With r2SCAN with HSE06 band edges, we obtain for an argon interstitial defect (Ar_i) in monoclinic zirconium dioxide (in the growth that favours it most, with chemical potentials relative to the elements of 0 eV for Ar) (remark: a lower state may be missing; an unsure finite-size correction; not checked against measurements) a formation energy at the VBM for charge state +4 of 3.57 eV and a formation energy at the VBM for charge state +3 of 4.00 eV.